Calculated properties

- PoTeSe₄ (space group P2/m, No. 10): r2SCAN+D3(BJ) mean electron mass 0.10 electron masses
- SrGeTa2O8 (space group C2/m): PBEsol mean electron mass 0.80 electron masses